First-principles data

At the r2SCAN meta-GGA level, ordered CdS0.8Se0.2 [R3m, rhombohedral] shows a volume of 26 Å³ per atom.
At the rev-vdW-DF2 level, Ga7AlTe3Se5 [P3m1] (-0.75% biaxial strain in the (0001) plane) shows a volume of 27 Å³ per atom.
According to OFR2, B2 IrAl [Pm-3m] (+0.75% uniaxial strain along [001]) has a volume of 13 Å³ per atom.
According to PET-OMAD-S (machine-learned potential), ordered Sn0.5Ge0.5 [Amm2, orthorhombic] (-1% [100] uniaxial strain) has a volume of 23 Å³ per atom.
At the HSE06 hybrid DFT level, SrInAs [P-6m2] shows a volume of 29 Å³ per atom.
According to r2SCAN meta-GGA, the Hf-Ti-Ga compound HfTi2Ga4 [Immm, orthorhombic] (external pressure of 8 GPa) has a volume of 15 Å³ per atom.
According to DFT (PBEsol), Ti3Pt3GeSi2 [Imm2] has a volume of 17 Å³ per atom.
At the OFR2 level, the Mn-Co-Pt-Ni compound MnCo2PtNi4 [P4/mmm, tetragonal] shows a volume of 11 Å³ per atom.
At the PET-OMat-S (machine-learned potential) level, Ti2CdBr4 (titanium cadmium bromide) [C2/m, monoclinic] (remark: doubtful: it relaxed to a cell whose proportions differ from the given one's by over 8%) shows a volume of 32 Å³ per atom.
According to r2SCAN meta-GGA, Al3SiCP2N [P1, triclinic] has a volume of 15 Å³ per atom.
According to r2SCAN meta-GGA, Sc3O4Br [P4/mmm, tetragonal] has a volume of 15 Å³ per atom.
At the DFT (PBEsol) level, HfZrNbN3 (hafnium zirconium niobium nitride) [P3m1, trigonal] shows a volume of 11 Å³ per atom.
According to r2SCAN meta-GGA, the Ti-Cd-Cu compound Ti8CdCu3 [C2/m, monoclinic] (+1.2% [001] uniaxial strain) has a volume of 16 Å³ per atom.
At the r2SCAN meta-GGA level, PbSe2 [Pnma] shows a volume of 32 Å³ per atom.
According to MACE-MPA-0 (machine-learned potential), VPb2 [P6222] (remark: not the ground state; doubtful: it relaxed to a cell whose proportions differ from the given one's by over 8%) has a volume of 25 Å³ per atom.
At the vdW-DF2 level, Sc4InSeS2 [P2/m, monoclinic] shows a volume of 22 Å³ per atom.
At the DFT (PBEsol) level, CaPt6B2 (calcium platinum boride) [P6/mmm, hexagonal] (external pressure of 4.5 GPa) shows a volume of 16 Å³ per atom.
According to HSE06 hybrid DFT, Sn2GeSeTe2 [P3m1, trigonal] ((0001)-plane biaxial strain: -3%) has a volume of 29 Å³ per atom.
According to SevenNet-l3i5 (machine-learned potential), the Zn-Cu compound Zn7Cu [Fmmm, orthorhombic] has a volume of 14 Å³ per atom.
At the DFT (PBEsol) level, HgSnSTe [P4/mmm, tetragonal] shows a volume of 26 Å³ per atom.
According to r2SCAN meta-GGA, HfPtO4 (hafnium platinum oxide) [I41md, tetragonal] has a volume of 12 Å³ per atom.
At the r2SCAN meta-GGA level, Ti3Nb4N7 (titanium niobium nitride) [R-3m, rhombohedral] (external pressure of 1.5 GPa) shows a volume of 10 Å³ per atom.
At the r2SCAN meta-GGA level, LaYScGaC [Pmmm, orthorhombic] ((001)-plane biaxial strain: +0.8%) shows a volume of 23 Å³ per atom.
At the PET-MAD-S 1.6+D3(BJ) (machine-learned potential) level, Sr6Ca6SnSi5 (strontium calcium tin silicide) [P-6, hexagonal] ((0001)-plane biaxial strain: +0.75%) shows a volume of 31 Å³ per atom.